compound; system; theory; remark; stable charge across the gap of Al0.25Ga0.75N [e]
N_3≡Zn configuration, Zn substituting for the dangling-bond Ga, near the interface of SiO2 on the polar Al0.25Ga0.75N faces; 0.6 Å deep in Al0.25Ga0.75N, measured from interface 1, its cation face (0001) adjoining SiO2; DFT-r2SCAN; "one site in one model; shallow levels aren't counted"; 0.00